SnGeN2 in Ima2 by PBEsol -> CBM effective mass 0.26 m₀
tetragonal GeSc₂Se₂Te₂ in I4̄m2, (001) plane strained biaxially by +1% by mBJ -> CBM effective mass 0.57 m₀
rock-salt barium monoxide, pressurized to 1 GPa by revTPSS -> CBM effective mass 0.46 m₀; vs experiment: BaO (phase not stated) at ambient pressure: electron mass = 0.86 m_e (500 to 700 K, polaron, Hall mobility)
cubic Al₄SbAs₃ in P4̄3m, uniaxial strain ∥ [001]: +3% by PBEsol+D3(BJ) -> CBM effective mass 0.16 m₀